Calculated properties

r2SCAN+rVV10 predicts that Nb6 cluster adsorbed on the bare TiN(111) surface with Ti termination (most favorable adsorption geometry found, cluster unreacted with the surface) (remark: this method missed its lab check; a larger cell may hold a lower, longer shape; the slab's magnetism may be an artefact) has an energy per atom relative to the bulk metal of 0.68 eV, a binding energy per atom against free atoms (positive if bound) of 6.08 eV, an energy to split into adsorbed clusters of 4 and 2 atoms of 1.03 eV and an energy to split into adsorbed clusters of 3 and 3 atoms of 1.43 eV.
RPBE predicts that Pd4/Ir(111) (most favorable adsorption geometry found, cluster unreacted with the surface) (remark: the same calculation in r2SCAN+rVV10 missed its lab check; this method wrongly makes the bulk metal magnetic) has an energy per atom relative to the bulk metal of 0.03 eV.